[HSE06] Mg4O(SO4)3 (space group P-43m): calculated band gap = 6.8 eV